Q: What does HSE06 hybrid DFT give for Sc$_{3}$Rh$_{2}$ (P$\bar{3}$m1, #164) (remark: doubtful: it includes the strain energy of another functional's geometry)?
A: The formation energy from the elements is -0.94 eV/atom.

Task: estimate the vdW-DF result for Ti$_{5}$Sn$_{3}$ (P6$_{3}$/mcm, #193).
Answer: mean density of states in a window of roughly ±0.4 eV centred on E$_{F}$ 0.955 states/eV per atom

Q: What does PBEsol+DMFT give for a neutral Pd vacancy in MnPd2O6 (P-31m) (27-atom cell)?
A: The largest screened d-shell local moment in the paramagnetic phase is 1.937 Bohr magnetons and the maximum instantaneous local moment of a d shell is 2.463 Bohr magnetons.

Q: What does r2SCAN meta-GGA give for oxygen incorporated on the nitrogen sublattice in W$_{2}$N (P6$_{3}$/mmc, #194) (1 in 8)?
A: The substitution energy E$_{sub}$ is -0.64 eV.